Simulation summary

Calculations on ScCoNi [Imma] with DFT (r2SCAN) yield a magnetization M of 0.4 μB/atom. With DFT (r2SCAN), we obtain for K3Ge2Nb3O13 [P-62m] a hole effective mass in the ab plane of 20 m0 and a c-axis hole effective mass of 4.2 m0. With DFT (r2SCAN), we obtain for Ag3Gd3GeSi2 [P-62m] a Drude plasma frequency of 1.05 eV, a √⟨v_F²⟩ of 3.00 ×10⁵ m/s, an electrical resistivity times electron MFP of 150 ×10⁻¹⁶ Ω m², a lowest Drude plasma frequency of 0.78 eV, a highest plasma frequency ωp in any direction of 1.44 eV and a ρλ along the most favorable axis of 94.1 ×10⁻¹⁶ Ω m². With DFT (r2SCAN), we obtain for Sr3Pd2Ge4 [C2/m] an E_form of -0.8 eV atom⁻¹. With r2SCAN+rVV10, we obtain for cesium lead cadmium chloride (Cs3Pb2CdCl9) [P-3m1] a hole effective mass in the ab plane of 0.86 m0 and a c-axis hole effective mass of 0.54 m0. With DFT (r2SCAN), we obtain for CaTa2O21P6 [C2/m] an electron DOS mass mde of 4.7 m0, an effective density of states for electrons at room temperature of 2.5e+20 cm^-3, a CB1–CB2 separation of 0.38 eV, an effective hole mass of 4.7 m0, a density of states effective mass of holes of 8.5 m0 and an effective density of states for holes at room temperature of 6.2e+20 cm^-3. With r2SCAN+U, we obtain for Fe3O2F4 [Pm] a Curie–Weiss temperature of -772 K. With DFT (r2SCAN), we obtain for Tb2O7Se2 [P4_2/ncm] an energy separation ΔE to the next valence band of 0.00 eV. Calculations on Zr2Pd3Au4 [C2/m] with DFT (r2SCAN) yield a K0 of 169 GPa. Calculations on the 119Sn Mössbauer parameters of Fr2CdSn intermetallic [Cmcm] with DFT (r2SCAN) yield a Sn Mössbauer isomer shift with respect to CaSnO3 or SnO2 of 2.11 mm/s, an electric quadrupole splitting at the tin nucleus of 0.34 mm/s, an EFG Vzz (Sn) of -3.61 ×10²¹ V/m² and an EFG asymmetry parameter η at the Sn site of 0.96. Calculations on YPt4Zn2Al [R-3m] with DFT (r2SCAN) yield a hyperbolic bandwidth of 0.00 eV and an average imaginary part of the interband relative permittivity (800–2500 nm) of 41. Calculations on Ba3CdPu2O9 [P321] with r2SCAN+U yield an energy above the hull (EAH) of 0.0 meV atom⁻¹ and a volumetric mass density of 7.88 g/cm³. Calculations on Mg2Co3Ge [P63/mmc] with DFT (r2SCAN) yield a magnetization M of 0.0 μB/atom. Calculations on C3H3KO3 [P21/c] with r2SCAN+rVV10 yield a K0 of 17 GPa. Calculations on ScHf4Co5 [P4/mmm] with DFT (r2SCAN) yield a modulus of rigidity of 83.0 GPa, a modulus of elasticity in tension of 208 GPa, a Poisson's ratio ν of 0.25, a volumetric mass density of 11 g/cm³, an inverse volume compressibility of 141 GPa and a universal elastic anisotropy (AU) of 0.01. Calculations on potassium bismuth scandium oxide (K4BiSc3O8) [R-3m] with DFT (r2SCAN) yield an energy above the hull (EAH) of 62 meV atom⁻¹, a cohesive energy (E_coh) of 5.11 eV atom⁻¹, a volumetric mass density of 4.46 g/cm³ and a DFT+SOC formation energy of -2.551 eV atom⁻¹. Calculations on Sr2CaAg3Sn4 intermetallic [P-4m2] with DFT (r2SCAN) yield an E_form of -0.4 eV atom⁻¹. Calculations on strontium rhodium arsenide (SrRh6As4) [P-6m2] with DFT (r2SCAN) yield an optical reflectivity R at 450 nm of 53 %, an optical reflectivity R at 550 nm of 53 %, an optical reflectivity R at 633 nm of 50 % and an optical reflectivity R at 650 nm of 51 %. With DFT (r2SCAN), we obtain for yttrium palladium selenide (Y4PdSe3) [Cmmm] a ρλ product along the least favorable axis of 31.4 ×10⁻¹⁶ Ω m². With r2SCAN+rVV10, we obtain for NOF (nitrosyl fluoride) [P2_12_12_1] an EFG Vzz (N) of -12.7 ×10²¹ V/m², an EFG asymmetry parameter η at the N site of 0.11, a magnitude of e²qQ/h at the N site of 6.27 MHz, a highest nuclear quadrupole resonance frequency of nitrogen of 4.87 MHz, an EFG Vzz (O) of -10.8 ×10²¹ V/m² and an EFG asymmetry parameter η at the O site of 0.80. With DFT (r2SCAN), we obtain for PbLiClF2 [Cmcm] an electron band mass of 1.10 m0. With DFT (r2SCAN), we obtain for barium gallium hydride (BaGaH5) [P2_1] an energy separation ΔE to the next valence band of 0.31 eV. Calculations on KMnC3N3 [P2_1/c] with DFT (r2SCAN) yield an electron DOS mass mde of 2.0 m0, an effective density of states for electrons at room temperature of 7.1e+19 cm^-3, a ΔE to next CB (same spin) of 0.00 eV, an E_CBM(opposite spin) − E_CBM of 2.25 eV, an effective hole mass of 2.0 m0 and a density of states effective mass of holes of 1.2 m0. Calculations on LaYAgAl [P4mm] with DFT (r2SCAN) yield an E_form of -0.4 eV atom⁻¹.